Simulation summary

Task: estimate the HSE result for cubic NbN (at 1.5 GPa) (remark: doubtful: it includes the strain energy of another functional's geometry).
Answer: enthalpy relative to the P63/mmc structure -16.15 meV/atom